DFT results

r²SCAN gives Ba2PbSrO4 (Cmmm) an electron effective mass m* of 0.59 m₀.
PBEsol+D3(BJ) predicts that GaAl₂P₂Sb (I4̄m2, no. 119) has an electron effective mass m* of 0.35 m₀.
LDA gives Na3GaI4 (I4/mmm) an electron effective mass m* of 0.25 m₀.
PBEsol gives BeZn4SeTe4 (Imm2) an electron effective mass m* of 0.12 m₀.
mTASK gives MgZn7S8 (P3m1) an electron effective mass m* of 0.26 m₀.
r²SCAN gives Cd₅ZnSe₂S₂Te₂ (Cm, no. 8) an electron effective mass m* of 0.12 m₀.
HISS+SOC gives MgCu₂SiTe₃Se (Cm, no. 8) an electron effective mass m* of 0.34 m₀.
r²SCAN gives BeCu₂SnSe₃S (P1, no. 1) an electron effective mass m* of 0.12 m₀.
r²SCAN predicts that Na₂ZnGeCl₆ (R3, no. 146) has an electron effective mass m* of 0.85 m₀.
r²SCAN predicts that LaAgSSe (R3̄m, no. 166) has an electron effective mass m* of 0.47 m₀.
r²SCAN predicts that HfAuIn (F4̄3m, no. 216) has an electron effective mass m* of 0.36 m₀.
r²SCAN predicts that Cs₂SnCl₅I (I4mm, no. 107) has an electron effective mass m* of 0.52 m₀.
LDA (VWN) gives SnBi₄Se₇ (P3̄m1, no. 164) (remark: doubtful: the gap is so narrow that the bands may be inverted) an electron effective mass m* of 0.13 m₀.
PBEsol gives CsLiSO₄ (F4̄3m, no. 216) an electron effective mass m* of 0.58 m₀.
TASK predicts that ZnSnSe₃ (R3̄, no. 148) has an electron effective mass m* of 0.16 m₀.
AM05 gives CaAl₂Te₄ (I422, no. 97) an electron effective mass m* of 0.29 m₀.